compound  method  remark  std. dev. of ΔEr per H over sites, vacancy filled from H2 gas, charge 0 when empty and +1 when filled, Fermi level at the conduction band minimum [eV]
single H substituting for one O in amorphous In–W oxide of composition In:W = 14:1  HISS  a learned potential made the glass; not checked against measurements; only 4 of 12 sites gave a value  0.40